Simulation summary

bond-switching model of amorphous SiO₂ at normal density, reaction Si-O + HCl → Si-Cl + H-O of one molecule with one Si-O bond, for cleavage of one 1.64 Å bond selected for a low transition-state energy, where the attacked Si has 4 O neighbors and the departing O has 2 Si neighbors, with an Si–O–Si angle of 113° / r2SCAN+rVV10 (remark: the glass is a bond-switching model) / ZPE correction to the energy of the reactant complex (relative to the isolated molecule and pristine glass) 0.06 eV / zero-point contribution to the energy of reaction (referenced to the isolated molecule and pristine glass) 0.13 eV
a-In-Ga-O (cation ratio In:Ga = 1:1), H atom (neighbours In at 1.80 Å (which has 4 O), In at 2.02 Å (4 O); nearest O at 2.69 and 2.76 Å) at an O vacancy holding two H (charge 0; as two H on metals; the missing O was bonded to 3 In and 1 Ga; nearest metals In at 1.9 Å, In at 2.1 Å, Ga at 2.4 Å, In at 2.5 Å and In at 3.9 Å) / HSE06 on r2SCAN geometries (remark: such values missed their lab check, which had only other elements; a learned potential made the glass) / ²H quadrupole coupling C_Q (eQV_zz/h) 0.065 MHz / electric field gradient asymmetry parameter 0.24
amorphous InGaZnO4, O atom (bonded to 2 Ga and 1 Zn; 3.20 Å from the defect) at an O vacancy (charge +2; the missing O was bonded to 1 In and 2 Zn; nearest metals Zn at 2.0 Å, In at 2.2 Å, Zn at 2.4 Å, Ga at 2.7 Å and Ga at 2.7 Å) / r²SCAN (remark: not checked against measurements; a learned potential made the glass; without the cell's charged background, about 0.2 eV higher per unit of positive charge; with the core hole its sign may differ) / O 1s BE shift (initial state only) vs. mean O BE of the defect-free film -0.05 eV / initial-state contribution to the O 1s binding energy shift, referenced to the same atom with no defect present -0.01 eV
NH₂/H-terminated Si(100)-(2×1) (one of each per dimer, all NH₂ on the same side of the dimer row), surface Si atom (bonded to H and 2 Si, and to C of the adsorbate; 1.6 Å below the adsorbate-free surface's top heavy atom) beside reacted C2H4 (inserted into a surface Si-Si bond), θ = 0.85 nm⁻² / PBEsol ΔSCF on r2SCAN+rVV10 geometries (remark: other products may be lower) / binding energy E_b of the silicon 2p3/2 level with respect to the vacuum level of the surface without adsorbates (calibrated to one measured line) 103.81 eV / Si 2p3/2 relative binding energy (substrate line set to zero) 0.42 eV
germanium (space group Fd3̄m, no. 227), Ge-site Pd impurity at the 90-degree Shockley partial dislocation, Burgers vector 1/6⟨112⟩, line along ⟨110⟩, glide plane (111), core structure: glide set, with the double-period reconstruction, one defect per 16.1 Å of line / HSE06 on r2SCAN geometries (remark: the same calculation in r2SCAN missed its lab check in Si; an electronic state is unsure) / binding energy to the dislocation (positive = attractive) at a Fermi level 0.04 eV above the VBM 1.06 eV / binding energy to the dislocation (positive = attractive) at a Fermi level 0.61 eV above the VBM 1.53 eV
InAl₃As₄ (space group P4̄3m, no. 215), substitutional Mg on the Al site, alloy with an ordered atomic arrangement / DD-RSH-CAM (remark: this method missed its lab check) / most positive thermodynamically stable charge state 0.00 e / lowest stable charge state -1 e
MgAl2O4 (space group Fd-3m), spinel structure, in shear on (111) along [1-10], other stresses relaxed / GGA-PBEsol / shear stress (true) at 1.4% applied shear strain 1.00 GPa / shear stress (true) at 3.5% applied shear strain 2.46 GPa / shear stress (true) at 7% applied shear strain 4.76 GPa / shear stress (true) at 10.5% applied shear strain 6.75 GPa / shear stress (true) at 14% applied shear strain 8.36 GPa / shear stress (true) at 17.5% applied shear strain 9.58 GPa
a-In-Zn-O (cation ratio In:Zn = 2:1), O atom (bonded to 2 In and 2 Zn at 2.03 to 2.24 Å), undefected host, quenched structure no. 8 / HSE06 on r2SCAN geometries (remark: such values missed their lab check; a learned potential made the glass; the sign means little, as η is near 1) / electric quadrupole coupling constant C_Q of the O-17 nucleus 4.39 MHz
gas-phase ligand exchange NiH(tmeda)Cl + SiH4 → NiH2(tmeda) + SiH3Cl, tmeda: tetramethylethylenediamine / ωB97X-D3(BJ) / length of the silicon–hydrogen bond that reacts in the second reactant 1.48 Å / Si–H Mayer bond order in the second reactant (reacting bond) 0.96 / Hirshfeld charge of the silicon atom in the second reactant 0.29 e
Al/Ru-terminated RuAl(110) with adsorbed CHCC / rev-vdW-DF2 / q_Bader(ads) -1.37 e / work function shift on adsorption at 1 adsorbate per 1.01 nm² -0.04 eV / top harmonic vibrational frequency of the adsorbed species 2989 cm-1
SiH₃SiH₂SiH₂* on Si-terminated Mo₃Si(110) precovered with 8.9 Si*/nm², 1.35 nm² of surface per periodic cell / r2SCAN+rVV10//rev-vdW-DF2 (remark: the same calculation in rev-vdW-DF2 missed its lab check on clean surfaces) / formation energy ΔE_f with respect to gaseous SiH₄ and H₂ -0.90 eV
reaction Ir(cod)(Cp)* → Ir(cyclo[CCHCHCHCH])(cod)* + H* on Ir(111) precovered with 1.2 (Cp) per nm², 1.61 nm² cell, cod: 1,5-cyclooctadiene / harmonic transition-state theory on r2SCAN+rVV10//rev-vdW-DF2 (remark: the same calculation in rev-vdW-DF2 missed its lab check on clean surfaces' barriers; may be too fast, as any rise to the separated fragments isn't counted) / log10(k_1/s⁻¹), forward step, T = 200 °C 12.1 / log10(k_1/s⁻¹), forward step, T = 300 °C 12.2 / log10(k_1/s⁻¹), forward step, T = 400 °C 12.3
LaCl3(10-10), reaction La* + 3 Cl* + 3 CH3COOH(g) → La vacancy + La(CH3COO)3(g) + 3 HCl(g) at a top La atom (originally bonded to 8 Cl), 1.96 nm² cell / HSE06-D3(BJ)//r2SCAN+rVV10 (remark: r2SCAN+rVV10 missed its lab check on which materials etch) / total reaction energy per atom removed 4.79 eV
H₂O(ads) → OH(ads) + H(ads) on Mo(110) at a PF₃ precoverage of 3.6 nm⁻², 1.12 nm² of surface per periodic cell / RPBE//rev-vdW-DF2 (remark: not checked against measurements) / reaction energy E_rxn, non-interacting separate adsorbates -1.15 eV
Mg₃CdTe₄ (space group P4̄3m, no. 215), substitutional Ni on the Mg site, alloy with an ordered atomic arrangement / HSE (remark: spin-orbit coupling matters here, and is left out; less sure for a partly filled d or f shell; the host's gap may be too narrow; this method missed its lab check) / (0/1-) acceptor level above the valence band 1.68 eV / (0/1-) acceptor level below the conduction band 1.07 eV
bare Pt(111), ordered monolayer of the carboxylic acid C12H22O2 (R-COOH → RCOO* + ½ H2, R = undec-10-enyl) / r2SCAN+rVV10 on rev-vdW-DF2 geometries (remark: not checked against measurements; a small difference, which magnifies errors) / reaction energy ΔE_r per molecule inserted into the monolayer (from 3.75 to 4.28 molecules/nm², negative if downhill) -1.9 eV / reaction energy ΔE_r per molecule inserted into the monolayer (from 4.28 to 5.00 molecules/nm², negative if downhill) -1.0 eV
zinc-blende indium(III) phosphide, substitutional Ni on the In site, total magnetization (μB): 3 for q = 0, 2 for q = -1 / DD-r2SCAN (remark: such values missed their lab check) / 0 K emission peak width (FWHM) for capture of a CBM electron by the 0 charge state 0.14 eV / emission linewidth at 0 K for hole capture by the -1 charge state 0.13 eV
tantalum metal (space group Im3̄m, no. 229), substitutional Cr / r²SCAN / q_Bader(Cr) -0.22 e / μ(Cr) 0 μB / relaxation volume -6.2 Å3 / minimum Cr-Ta distance 2.76 Å
clean Ni(111), ordered monolayer of the phosphonic acid C18H39O3P (R-PO(OH)2 → RPO3H* + ½ H2, R = octadecyl), grafting density 3.85 molecules/nm², 1 per simulation cell / optB88-vdW on rev-vdW-DF2 geometries (remark: not checked against measurements; uncertain by about 0.2 μB) / coating-induced spin moment change of the ferromagnetic slab 0.1 μB per molecule
zinc-blende SiGe (space group F4̄3m, no. 216), substitutional Re on the Si site, an ordered alloy, charge 0, spin 1/2, about D2d symmetry, nucleus: Si with 4 Ge at 2.40 to 2.41 Å, 3.94 Å from the atom with the most spin, mean of 4 alike / HSE (remark: the isotropic part lacks core polarization) / weakest principal silicon-29 hyperfine coupling 5.96 MHz / ²⁹Si hyperfine parameter A_2 (principal values ordered by magnitude) 6.26 MHz / largest-magnitude principal value of the ²⁹Si hyperfine tensor 7.40 MHz
clean Co(0001), ordered monolayer of the thiol C12H26S (R-SH → RS* + ½ H2, R = dodecyl), grafting density 3.81 molecules/nm², 1 per simulation cell / BEEF-vdW on rev-vdW-DF2 geometries (remark: not checked against measurements; uncertain by about 0.2 μB) / coating-induced spin moment change of the ferromagnetic slab -0.4 μB per molecule
bare Ru(0001), Cl atom (bonded to Si, and to Ru of the surface; one of 2 alike) of intact adsorbed SiMeCl3, coverage 0.99 per nm² / RPBE ΔSCF on r2SCAN+rVV10 geometries (remark: not checked against measurements; at best metastable, as a reacted form is lower) / core-level Cl 2p3/2 binding-energy shift (relative to Cl bonded to Si in gaseous SiMeCl3, after adding the adsorbate-free surface's work function) -0.98 eV
thermal ALD of Ti5Si3 on Si/Ti-terminated Ti5Si3(0001) from TiCpCl3, then SiH3N(CH3)2, doses: 10 Pa for 2 s then 100 Pa for 10 s, with 5 s purges / a mean-field microkinetic model on RPBE//rev-vdW-DF2 (worse than guessing on published processes) (remark: this model missed its lab check; the model has no sink for the precursor's carbon, so any that stays limits growth; no growth of Ti5Si3, with solid SiC favoured; that may be false, as this functional puts deposition too far uphill) / net number of Si atoms deposited per unit area per cycle at 400 °C 0.00 atoms/nm² / net number of Ti atoms deposited per unit area per cycle at 400 °C 0.00 atoms/nm²
GaN(101̄0) with OH singly capping each uppermost Ga and H singly capping each uppermost N, at an adsorbed HF loading of 1.0 per nm², simulation cell with a 0.99 nm² cross-section parallel to the surface / HSE06//r2SCAN+rVV10 (remark: a rebuilt layer, which a real surface needn't reach) / energy of the highest occupied electronic state in the slab's upper half, with the vacuum level at zero -7.10 eV / E_CBM − E_vac for the slab's top half -3.40 eV